Crystal	Space group	Method	Result
Hf2GeN	P63/mmc, No. 194	r²SCAN	enthalpy of formation -1.19 eV/atom
CsMoHP2O9	P21/c, No. 14	r2SCAN shifted to the HSE06 gap	refractive index at 589 nm for light polarized at 22° to a 1.65; refractive index (589 nm, 32° from c) 1.71; refractive index along the b axis at 589 nm 1.76
ZnNiCrO(PO4)2	Pnma	HSE	calculated bandgap energy 2.46 eV
Ti5Rh6Pd	Immm, No. 71	r²SCAN	enthalpy of formation -0.81 eV/atom
Hf5GaSb3	P63/mcm	r²SCAN	partial DOS of Hf 5d states at E_F per eV and Hf atom 0.50; partial DOS of Ga 4s states at E_F per eV and Ga atom 0.012; partial DOS of Ga 4p states at E_F per eV and Ga atom 0.11; partial DOS of Sb 5s states at E_F per eV and Sb atom 0.014; partial DOS of Sb 5p states at E_F per eV and Sb atom 0.079
ZnCoSi2O6	Pbca, No. 61	HSE	calculated bandgap energy 4.92 eV
ZrTa3C4	Pm-3m, No. 221	r²SCAN	partial DOS of Zr 4d states at E_F per eV and Zr atom 0.27; partial DOS of Ta 5d states at E_F per eV and Ta atom 0.43; partial DOS of C 2p states at E_F per eV and C atom 0.14
TaNb2W5	I4/mmm, No. 139	r²SCAN	intraband plasma frequency 7.12 eV; RMS Fermi velocity 8.56 ×10⁵ m/s; λ × ρ_0 8.90 ×10⁻¹⁶ Ω m²; smallest principal plasma frequency 6.55 eV; highest plasma frequency ω_p in any direction 7.38 eV; ρ × λ (best axis) 8.34 ×10⁻¹⁶ Ω m²
C8H15FN6O4S	P-1	r2SCAN+rVV10	convex hull distance ΔE_hull 152 meV per atom; cohesion energy 4.48 eV/atom; density 1.60 g/cm^3
La2MnSnSe5	Cmc21, No. 36	r²SCAN	Néel temperature 37 K; mean-field transition temperature T_MF 209 K; Weiss constant θ -225 K; magnon band width 23 meV; maximum magnon velocity v_max 15 km s⁻¹
YNi9In2	P4/mbm	r²SCAN	net magnetization 0.00 μB per atom
ilmenite-type MnVO3	P-1, No. 2	r2SCAN + spin-orbit coupling	μ_orb of Mn (spins ∥ [−0.96 1 −0.16]) -0.003 μB; μ_orb of V (spins ∥ [−0.96 1 −0.16]) -0.020 μB; μ_orb of Mn (spins ∥ [−0.63 −0.44 1]) -0.002 μB; μ_orb of V (spins ∥ [−0.63 −0.44 1]) -0.014 μB
Ra3Sc2AmO9	P-3m1	HSE	calculated bandgap energy 1.64 eV
NdAu2Si2	I4/mmm	r²SCAN	perceptual lightness L* 76; a* (CIELAB colour) 1; CIELAB yellow-blue coordinate b* -1; CIELAB chroma 1
Sr3W2N6	I4/mmm, No. 139	r²SCAN	imaginary part of the interband dielectric function at 0.5 eV 0.10; imaginary part of the interband dielectric function at 0.75 eV 0.08; imaginary part of the interband dielectric function at 1 eV 0.44; imaginary part of the interband dielectric function at 1.25 eV 2.5; imaginary part of the interband dielectric function at 1.5 eV 3.2; imaginary part of the interband dielectric function at 2 eV 3.5
Ni2Pt6Al	P42/mnm, No. 136	r²SCAN	3d-projected electron count per Ni site in the occupied bands 8.7; occupied Ni 3d band center relative to the Fermi level -1.96 eV; 5d-projected electron count per Pt site in the occupied bands 9.0; occupied Pt 5d band center relative to the Fermi level -3.56 eV; 3p-projected electron count per Al site in the occupied bands 2.3; occupied Al 3p band center relative to the Fermi level -4.94 eV